First-principles data

Calculations on acac loss from adsorbed Ru(acac)2(CO)₂, giving Ru(acac)(CO)₂* and acac*, over Ru(101̄5) at a precoverage of 5.9 CO per nm² (1.69 nm² cell, acac: acetylacetonate) with harmonic transition-state theory on optB88-vdW//rev-vdW-DF2 (remark: the same calculation in rev-vdW-DF2 missed its lab check on clean surfaces' barriers; DFT didn't follow the whole path; may be too fast, as any rise to the separated fragments isn't counted) yield a log10 of the forward rate constant in s⁻¹ at 200 °C of 2.8, a log10 of the forward rate constant in s⁻¹ at 300 °C of 4.9 and a log10 of the forward rate constant in s⁻¹ at 400 °C of 6.4.
Calculations on O_i near the SiO₂/Si₀.₇₅Ge₀.₂₅(001) interface, Si₀.₇₅Ge₀.₂₅ coherently strained to Si (1.7 Å deep in Si₀.₇₅Ge₀.₂₅ from interface 1, bonded to 3 Si in the +2 charge state and to 2 Si in the 0 state) with hybrid DFT (HSE06) (remark: one site in one model; its rebonding leaves an atom further out short of a bond; this method missed its lab check) yield an isotropic part of the 73Ge hyperfine tensor at the atom with the largest spin, charge state +1 of -113.0 MHz.
Calculations on a Si atom (in C4H12N2Si; bonded to 2 N, and to 2 O of the surface) of reacted SiH(NMe2)3 (split into C4H12N2Si (on Ga and O), H (on Ga) and C2H6N (on Ga)) on clean (010) surface of β-Ga₂O₃ (0.73 nm⁻² coverage) with HSE06 ΔSCF on r2SCAN+rVV10 geometries (remark: its lab check passed, but had no case like this; the surface is metastable, as it has a lower form; other products may be lower) yield a Si 2p3/2 core ionization energy (relative to the vacuum level of the surface with no adsorbate, calibrated using one experimental peak) of 108.14 eV.
Calculations on the dissociation of Zn(C₂H₅)₂* into Zn(C₂H₅)* and C₂H₅* on the Rh(111) surface precovered with C₂H₅ at 5.0 nm⁻² (in-plane cell area 1.01 nm²) with r2SCAN+rVV10//rev-vdW-DF2 (remark: the same calculation in rev-vdW-DF2 missed its lab check on clean surfaces' barriers; the saddle has no imaginary mode on a rigid slab; getting through the layer probably has a higher barrier; the saddle is mainly another motion than the bond's breaking; the slab's lower magnetic state isn't used; the top lies below the separated reactants or products) yield a TS energy vs. gas-phase reactant of -0.79 eV.
With r2SCAN on r2SCAN+rVV10 geometries, we obtain for a Cl atom (bonded to 3 Ta of the surface; one of 3 alike) of reacted WCl5 (split into ClW (on Ta) and 4 × Cl (on Ta)) on adsorbate-free Ta(110) (0.81 nm⁻² coverage) (remark: other products may be lower) a net Bader charge of the chlorine atom in the ground state of -0.70 e, a Bader charge on Cl in the core-hole state, including the charge of the hole of -0.14 e and an increase in the adsorbate's Bader electron population with the core hole (an overestimate of the charge transfer) of 0.55.
With r2SCAN+rVV10, we obtain for a Si atom (in C2H9N2Si; bonded to H and 2 N, and to O of the surface) of the adsorbed product of the step O-SiH(NMe2)2* + NH3 → O-SiH(NH2)(NMe2)* + HNMe2 (earlier: SiH(NMe2)3 binds at O-H and loses NMe2 as HNMe2) on (101) face of alpha-cristobalite SiO₂ carrying 4.9 hydroxyls per square nanometre as single silanols (0.61 nm⁻² coverage) (remark: the product may have lower forms) a Si–H bond length of 1.48 Å, a Si–N bond length of 1.73 Å, a d(Si–O_surf) of 1.61 Å and a Δz above the uppermost heavy atom of the adsorbate-free surface of 1.5 Å.
With LAK on r2SCAN geometries, we obtain for Si-doped GaSb (F-43m, 6.25% of Ga sites substituted, 1.1×10²¹ cm⁻³) (ordered doping with neutral centers, lattice parameters constrained to undoped r2SCAN+rVV10 values, excluding spin-orbit coupling) (remark: not checked against measurements) a scattering potential of the dopant for conduction electrons (product of cell volume and r.m.s. matrix element, wave vector change 1.03 Å⁻¹, 0.17 eV from the band edge) of 47 eV Å³.
With DFT (r2SCAN), we obtain for GaAs (F-43m) with Sc on 1.56% of the Ga sites (3.4×10²⁰ cm⁻³) (periodic array of neutral dopants, at the undoped r2SCAN lattice) (remark: not checked against measurements) a theoretical strain-induced band-gap shift (dopant lattice strain only) of -0.034 eV.
With r2SCAN with a full core hole, we obtain for an O atom (of a hydroxyl; neighbours Ga at 1.86 Å (which has 4 O), Zn at 1.97 Å (4 O); H at 0.986 Å; 0.99 Å from the defect) at interstitial H (charge +1; as a hydroxyl; nearest metals Ga at 2.4 Å, Zn at 2.4 Å, Ga at 2.7 Å, Ga at 2.7 Å and Zn at 2.9 Å) in amorphous Ga-Zn mixed oxide with a molar Ga-to-Zn ratio of 1:1 (spectral broadening 1 eV, measured ZnO peak used as the energy calibration standard) (remark: not checked against measurements; a learned potential made the glass; includes a lasting rearrangement of the glass) a cross-section at the top of the only O K-edge NEXAFS peak of 1.45 Mb.
Calculations on the AlCl₂* + CuI* → AlCl₂I* + Cu* step on the (101) facet of θ-phase CuAl₂ with Al/Cu termination with rev-vdW-DF2 (remark: the saddle is only one stage's, and another may be higher; DFT didn't follow the whole path) yield a copper-iodine distance in the activated complex (bond being broken) of 3.74 Å, an Al–I distance in the transition state, forming bond of 2.59 Å, a TS imaginary mode frequency with a frozen slab (absolute value) of 13 cm-1, a transition-state net Bader charge of the adsorbate of -1.24 e and a zero-point energy contribution to the forward activation barrier of 0.00 eV.
With r2SCAN+rVV10, we obtain for a single tungsten adatom on Cu(111) whose surface layer is a quarter Ag (remark: the added element's arrangement is assumed) a nearest Cu neighbor distance in the transition-state geometry of the most favorable hop of 2.36 Å, a Δz from the clean surface's topmost atom, at the saddle point of the hop with the lowest activation energy of 1.63 Å, a Bader charge at the saddle point for the most favorable hop of 0.29 e and an absolute Hirshfeld spin moment of the adatom at the saddle point of the easiest hop of 3.90 μ_B.
Calculations on an oxygen–carbon defect pair (O_N–C_N) in 2H-AlN (charge -1, spin 1/2, about Cs symmetry, nucleus: Al with 4 N at 1.89 to 1.93 Å, 2.94 Å from the atom with the most spin) with PBEsol on HSE06 geometries (remark: this charge is never the stable one; the isotropic part lacks core polarization) yield a ²⁷Al isotropic hyperfine coupling constant of -4.23 MHz and a ²⁷Al anisotropic hyperfine constant b (A∥ = a + 2b) of 2.66 MHz.
Calculations on Na on Al's site in GaAl3P4 (space group P-43m) (an ordered alloy) with DD-RSH-CAM (remark: a charge may not be stable) yield a (+1/+3) transition level above the valence band of 0.01 eV, a (+1/+3) transition level below the conduction band of 2.45 eV, a (0/+1) donor level above the valence band of 0.48 eV, a (0/+1) donor level below the conduction band of 1.98 eV, a (−1/0) acceptor level above the valence band of 0.69 eV and a (−1/0) acceptor level below the conduction band of 1.77 eV.
Calculations on an adlayer of C2H5 on Al-terminated NiAl(100) (1.0 nm² cell) with r2SCAN+rVV10//rev-vdW-DF2 (remark: not checked against measurements) yield an average formation energy per adsorbate at a coverage of 8.0 nm⁻², relative to gas-phase CH₄ and H₂ of 0.97 eV and an average formation energy per adsorbate at a coverage of 9.0 nm⁻², relative to gas-phase CH₄ and H₂ of 1.12 eV.
With RPBE, we obtain for C grain-boundary diffusion in fcc Ir along the Σ5 (210)[001] symmetric tilt boundary (remark: the same calculation in r2SCAN missed its lab check) an energy of C in the substitutional position above its ground-state configuration there of 0.38 eV and an interstitial C energy relative to the most stable C site there of 0.00 eV.
With r2SCAN+rVV10, we obtain for a Si atom (in C4H12NSi; bonded to 2 H and N, and to O of the surface) of the adsorbed product of the step O-H* + SiH2(NEt2)2 → O-SiH2(NEt2)* + HNEt2 on Si(100)-(2×1), with one OH and one H on each dimer, and every OH on the same side of the row (coverage 0.85 per nm²) (remark: the surface is metastable, as it has a lower form; the product may have lower forms) a shortest Si-H bond distance of 1.48 Å, a longest Si–H bond of 1.49 Å, a Si–N bond length of 1.75 Å, a d(Si–O_surf) of 1.63 Å and a Δz above the uppermost heavy atom of the adsorbate-free surface of 0.9 Å.